compound	space group	case	functional	remark	result
tetragonal molybdenum monoboride	-	-	r2SCAN with spin–orbit coupling	not checked against measurements	electron-phonon mass enhancement parameter λ 0.408; λtr along the a axis 0.441; transport electron-phonon coupling constant λtr along c 0.395; ω_log 32.0 meV
Nb5B6	Cmmm	in the setting with a < b	RPBE	not checked against measurements	electron-phonon mass enhancement parameter λ 0.319; λtr along the a axis 0.315; electron–phonon transport coupling parameter λtr for current along b 0.329; transport electron-phonon coupling constant λtr along c 0.330; ω_log 34.7 meV